{"formula": "freestanding HfO2 membrane with (111) faces and 8 cation layers, derived from the polar oIII polymorph (Pca2_1)", "case": "polar axis along c, 4 O per surface replaced by 2 F each, per 45 Å² cell", "xc": "PBEsol on r2SCAN+rVV10 geometries", "remark": "not checked against measurements", "energy of the crystal that it was cut from relative to the bulk monoclinic (P21/c) phase [meV per cation]": 60.0, "vacuum level at the polarization's positive face minus that at its negative face [eV]": -2.13}
{"formula": "slab model of the tetragonal ZrO2 (100) surface (P42/nmc, free-standing, 8 cation layers)", "case": "indices w.r.t. 3.6×3.6×5.2 Å cell, 2×1 in-plane repeat, clean", "xc": "r2SCAN on r2SCAN+rVV10 geometries", "remark": "not checked against measurements", "energy of the crystal that it was cut from relative to the bulk monoclinic (P21/c) phase [meV per cation]": 79.8}